Calculated properties

Task: estimate the r²SCAN result for Eu4CeS5 (I4/mmm).
Answer: shortest Ce–S bond length 2.91 Å and shortest Eu–S bond length 2.92 Å

Task: estimate the r2SCAN+rVV10 result for ZnBa2P2 (Cmc21).
Answer: elastic stiffness constant C11 99.2 GPa, elastic stiffness constant C12 26.6 GPa, elastic stiffness constant C13 20.8 GPa, elastic stiffness constant C22 54.9 GPa, elastic stiffness constant C23 32.9 GPa and elastic stiffness constant C33 51.8 GPa

Task: estimate the r²SCAN result for CuTaGe2 (P4/nmm).
Answer: main component Vzz of the EFG tensor at Ta -7.14 ×10²¹ V/m², quadrupole asymmetry parameter for tantalum 0.00, absolute value of the nuclear quadrupole coupling constant of tantalum 547 MHz, highest NQR transition frequency for Ta 117 MHz, main component Vzz of the EFG tensor at Cu 2.19 ×10²¹ V/m² and quadrupole asymmetry parameter for copper 0.00

Q: What does r²SCAN give for WGaNaO5 (C2/c)?
A: The energy above hull (E_hull) is 36 meV per atom, the cohesive energy per atom is 5.49 eV atom⁻¹, the ρ is 5.79 g cm⁻³ and the DFT+SOC formation energy is -2.219 eV atom⁻¹.